Calculated properties

- rhombohedral indium arsenide In<sub>4</sub>As<sub>3</sub> (space group R-3m, No. 166), under an applied pressure of 4 GPa: DFT-PBEsol electronic density of states near the Fermi level (within about 0.2 eV) 0.444 states/eV per atom
- monoclinic Hf<sub>3</sub>Zr<sub>3</sub>S<sub>2</sub>Se<sub>10</sub> (space group Cm, No. 8): r2SCAN+D3(BJ) a 13.91 Å, unit-cell parameter b 11.23 Å, cell length c 6.486 Å, mass per unit volume 6.163 g/cm^3, mean nearest-neighbour (NN) spacing 2.610 Å, lattice angle β of the conventional cell 117.8 °
- cubic BaSrNiVO<sub>6</sub> (space group F-43m, No. 216): DFT-PBEsol mass per unit volume 6.263 g/cm^3, mean nearest-neighbour (NN) spacing 2.062 Å, a 7.701 Å, mean Ni-site bond distance (CN = 6) 1.963 Å
- hexagonal strontium platinum oxide SrPtO<sub>3</sub> (space group P6<sub>3</sub>22, No. 182), with the lattice vectors of CaPtO<sub>3</sub>: DFT-PBEsol m<sub>h</sub>* (harmonic average over directions) 1.856 m_e
- monoclinic strontium ruthenium oxide Sr<sub>3</sub>RuO<sub>6</sub> (space group C2/m, No. 12), ε_[100] = -0.5%, uniaxial: DFT (r2SCAN) a 9.959 Å, unit-cell parameter b 5.876 Å, cell length c 5.994 Å, mass per unit volume 5.204 g/cm^3, mean nearest-neighbour (NN) spacing 2.090 Å, minimum first-shell distance around Sr 2.401 Å
- orthorhombic C<sub>7</sub>H<sub>13</sub>Cl<sub>2</sub>N (space group P2<sub>1</sub>2<sub>1</sub>2<sub>1</sub>, No. 19), under an applied pressure of 2 GPa: HISS calculated band gap E<sub>g</sub> 7.3 eV
- TaS2, sheet: DFT (LDA) work function Φ 6.2 eV
- monoclinic InAl<sub>3</sub>P<sub>2</sub>SbAs (space group Cm, No. 8): PET-MAD-S 1.6+D3(BJ) (machine-learned potential) mean atomic volume 24 Å³/atom
- Zn2Al2N2SO (space group Pm): DFT-PBEsol (remark: doubtful) ε(0) 13
- SbS2 (space group C2/m), +3% biaxial strain in the (001) plane: rev-vdW-DF2 m<sub>h</sub>* (harmonic average over directions) 0.280 m_e, E<sub>strain</sub> 12.78 meV/atom, average in-plane stress (tensile positive) 2.898 GPa
- Mn2CoNi9 (space group P4/mmm): MEAM (force field) K<sub>0</sub> 182 GPa
- rhombohedral MgGeH<sub>6</sub> (space group R-3, No. 148): WC (remark: without LO-TO splitting) highest phonon wavenumber at q = 0 (without LO–TO splitting) 1774 cm^-1
- Sr2Ca2MgCdP4 (space group Cm), -1% uniaxial strain along [100]: DFT (r2SCAN) a 16.53 Å, unit-cell parameter b 4.282 Å, cell length c 7.049 Å, mass per unit volume 3.435 g/cm^3, mean nearest-neighbour (NN) spacing 2.741 Å, minimum first-shell distance around Sr 3.033 Å
- hexagonal Hf<sub>2</sub>CSe (space group P6<sub>3</sub>/mmc, No. 194): PET-MAD-S 1.6 (machine-learned potential) elastic stiffness c44 134.5 GPa, Poisson's ratio (Voigt–Reuss–Hill average) 0.190, speed of sound (longitudinal, polycrystalline) 5.169 km/s, v<sub>t</sub> (polycrystal) 3.199 km/s, θ<sub>D</sub> from elastic constants 418.8 K
- tetragonal K<sub>2</sub>HgGeSe<sub>4</sub> (space group I-42m, No. 121): HSE12 m<sub>e</sub>* 0.44 m_e
- tetragonal erbium molybdenum oxide ErMoO<sub>4</sub> (space group I4<sub>1</sub>/amd, No. 141): DFT (r2SCAN) (remark: doubtful: it includes the strain energy of another functional's geometry) formation enthalpy -2.9 eV per atom